Computed values

r2SCAN + SOC run on barium molybdate(VI) (P2₁/m), conduction-band electrons (remark: The electrons are so heavy that they may hop rather than move in bands, which the calculation assumes) finished: Seebeck coefficient at 300 K (doping 1e+18 per cm³) = -803 μV/K, Seebeck coefficient at 300 K (doping 1e+19 per cm³) = -605 μV/K, Seebeck coefficient at 300 K (doping 1e+20 per cm³) = -407 μV/K, Seebeck coefficient at 300 K (doping 1e+21 per cm³) = -210 μV/K
r2SCAN + SOC run on Ba₃Se₈V₂ (R3̄m), conduction-band electrons (remark: The undoped crystal's own electrons and holes change the coefficient by 10 μV/K or more up to 10¹⁹ per cm³ at 900 K, and the second set's often at heavier doping and lower temperature too. Those values, of which some even have their sign reversed, hang on the gap, and on giving electrons and holes the same relaxation time. r2SCAN usually makes a gap too narrow. HSE06 gives these bands a gap of 1.50 eV) finished: Seebeck coefficient at 300 K (doping 1e+18 per cm³) = -692 μV/K, Seebeck coefficient at 300 K (doping 1e+19 per cm³) = -494 μV/K, Seebeck coefficient at 300 K (doping 1e+20 per cm³) = -296 μV/K, Seebeck coefficient at 300 K (doping 1e+21 per cm³) = -103 μV/K